Simulation summary

a single Ta adatom on Cu(100) under 3% of biaxial compression was studied in RPBE (remark: not checked against measurements; functionals disagree on its spin), where its adatom migration barrier for hopping in the most favorable direction equals 0.690 eV and its energy barrier for the exchange mechanism with a surface atom equals 0.493 eV.